DFT results

Compound; Space group; System; Functional; Result
CoCu₄; P1̄; -; DFT (PBE); theoretical electronic band gap 0.00 eV
moncheite (PtTe₂); -; at 1.5 GPa; PBE+D3(BJ); volume change -1.962 %